Compound; Case; Method; Remark; Result
free-standing (-111) slab of monoclinic (P21/c) HfO2 with 6 cation layers; bare, doped with 1 Al for Hf and 1 F for O per 44 Å² cell, dopants in the middle layers; r²SCAN+rVV10; not checked against measurements; "solution energy (taking up corundum and HF and giving off monoclinic HfO2 and H2O) 0.491 eV per Al; magnitude of the change in the vacuum-level step ΔE_vac due to doping 0.07 eV"
free-standing (101) slab of tetragonal (P42/nmc) ZrO2 with 6 cation layers; indexed on a 3.6 × 3.6 × 5.2 Å cell, bare, doped with 2 Al for Zr and 1 O vacancy per 45 Å² cell, dopants in the outermost cation layer; r²SCAN+rVV10; not checked against measurements; "solution energy relative to corundum and monoclinic ZrO2 0.650 eV per Al; doping-induced change in the vacuum level difference (dopant-side surface minus opposite surface) 0.08 eV"